Simulation summary

We ran r2SCAN meta-GGA on Y2Cu2Pb (P4/mbm) and found that its atomic volume is 21.6 A^3/atom.
We ran HSE06 hybrid DFT on Ga$_{2}$SiTe (I-42d) and found that its theoretical electronic band gap is 1.44 eV.
We ran r2SCAN meta-GGA on the (001) surface of Sc2FeAl4Si2 (I4/mmm) and found that its vacuum work function is 3.37 eV.
We ran r2SCAN+rVV10 on (H$_{3}$O)$_{4}$HfRuF$_{12}$ (P-1) and found that its ρ$_{calc}$ is 3.32 g/cm^3, its decomposition energy (negative if stable) is 26 meV/atom and its cohesive energy (E$_{coh}$) is 4.03 eV atom⁻¹.
When YPd$_{6}$Hg$_{5}$ (Cmmm) is calculated with r2SCAN meta-GGA, the shear modulus G is 33 GPa and the Young modulus is 92 GPa.
We ran r2SCAN meta-GGA on MgNiIr (Imma) and found that its K$_{0}$ is 176 GPa.
When Ba$_{3}$OSe$_{2}$ (C2/c) is calculated with r2SCAN+rVV10, the ρ$_{calc}$ is 5.00 g/cm^3, the decomposition energy (negative if stable) is 71 meV/atom and the cohesive energy (E$_{coh}$) is 4.96 eV atom⁻¹.
When SrSnO$_{3}$ (R-3) is calculated with r2SCAN meta-GGA, the formation energy is -2.42 eV atom⁻¹.
We ran RPBE on the (001) surface of MgAg6Zn6 (Immm) (remark: on the MgAg4 side of (001), with the saddle 0.99 eV below the gas) and found that its dissociative adsorption barrier of gas-phase O$_{2}$ (RPBE) is 0.00 eV.
When Zn15SnTa8N24 (P1) is calculated with HSEsol, the theoretical band-gap energy (incl. SOC) is 1.47 eV, the ρ$_{calc}$ is 7.92 g/cm^3 and the decomposition energy (negative if stable) is 57 meV/atom.
We ran r2SCAN meta-GGA on La$_{2}$MoO$_{6}$ (I-42m) and found that its total magnetic moment per atom is 0.00 Bohr magnetons per atom.
When Cr$_{2}$AlC MAX phase is calculated with DFT-LDA, the K$_{0}$ is 214 GPa. When it is measured, the bulk modulus is 138 GPa (sound velocities).
We ran DFT (PBEsol) on Zr$_{2}$PbC MAX phase and found that its formation energy is -0.76 eV atom⁻¹.
When Cu$_{2}$CdGeTeS$_{3}$ (Cm) is calculated with r2SCAN+rVV10, the shear modulus G is 26 GPa and the Young modulus is 71 GPa.
We ran the study of a defect (r2SCAN, against HSE06's band edges) on Br at an interstitial site (Br$_{\mathrm{i}}$) in BeZnGe$_{2}$As$_{4}$ (I-42m) and found that its ΔE$_{f}$ of the defect at midgap under optimal growth conditions for its formation is 3.76 eV and its midgap interstitial formation energy E$_{form}$ relative to the elemental phase is 2.42 eV.
We ran r2SCAN meta-GGA on the (10-11) surface plane of Chevrel phase InMo$_{6}$Se$_{8}$ (R-3) and found that its surface energy per unit area is 0.27 J m-2.